DFT results

When orthorhombic BaI2 in Pnma is calculated with r2SCAN+rVV10, the density is 5.19 g/cm^3, the energy relative to competing phases is -306 meV per atom and the cohesion energy is 3.81 eV atom⁻¹. Experiment gives it a density of 5.15 g/cm³ (orthorhombic, 298 K) and a cohesive energy of 3.55 eV per atom (heats of formation).
When orthorhombic zirconium(IV) chloride (ZrCl4) in Cmmm is calculated with r2SCAN+D4, the minimum optical vibrational frequency is 19 cm-1, the highest Γ-point phonon frequency including LO–TO splitting is 432 cm-1, the total width Δω of the hyperbolic spectral ranges is 250 cm-1 and the frequency of the softest polar mode is 63 cm-1.
We ran r2SCAN+rVV10 on monoclinic InSb2Se4Br in C2/m and found that its hole effective mass in the heaviest direction is 1.99 m₀, its separation ΔE between the top valence band and the next lower band at the hole band edge is 0.39 eV, its closest approach in energy of the next band to the lowest conduction band in the vicinity of the CBM is 0.16 eV, its minimum energy spacing between the highest and second-highest valence bands near the band edge is 0.08 eV and its average in-plane hole effective mass is 0.64 m₀.
When FrGeCl3 in R3m is calculated with r2SCAN+rVV10, the density is 4.24 g/cm^3 and the energy relative to competing phases is -44 meV per atom.